When Ge3 Si7 (Cm, no. 8) is calculated with DFT (r2SCAN), the hole mass (harmonic mean over directions) is 0.186 m_e.
When Nb2 V1 W3 (P4/mmm, no. 123) is calculated with hybrid DFT (HSE06), the density of states within about 0.2 eV of the Fermi level is 0.628 states/eV per atom.
We ran DFT (r2SCAN) on Cu1 La1 O3 (R3̄c, no. 167) (-2% uniaxial deformation along [0001]) and found that its mean transverse strain is 0.665 %.
We ran DFT (r2SCAN) on In2GaAs3 (I4/mmm) and found that its volume is 21.7 Å³/atom.
When Pb5Se4Te (R3m) is calculated with hybrid DFT (HSE06), the calculated smallest direct gap is 2.080 eV.
When C7H8O2Te (P-1) (at 4 GPa) is calculated with DFT (LDA), the hole mass (harmonic mean over directions) is 1.373 m_e.
When Al5PAs4 (Imm2) is calculated with GFN1-xTB (tight binding), the shear modulus (Hill average) is 29.96 GPa, the Young's modulus (Hill average) is 78.30 GPa, the Poisson's ratio (Hill average) is 0.307, the Vickers hardness (empirical estimate) is 4.523 GPa, the longitudinal speed of sound in a polycrystal is 5.479 km/s and the transverse speed of sound in a polycrystal is 2.892 km/s.
When Mo1 Si2 V5 (P4̄m2, no. 115) is calculated with PET-OMat-S (machine-learned potential), the shear modulus (Hill average) is 92.28 GPa, the Young's modulus (Hill average) is 237.0 GPa, the elastic constant C11 is 283.2 GPa, the elastic constant C12 is 130.9 GPa, the elastic constant C13 is 126.4 GPa and the elastic constant C33 is 313.0 GPa.